Calculated properties

When LiCa2Cu2 [Cmmm] is calculated with r2SCAN+rVV10, the shear modulus is 15 GPa and the Young's modulus is 39 GPa.

When Hf2MoTl [Fm-3m] is calculated with r²SCAN, the computed band gap is 0.00 eV.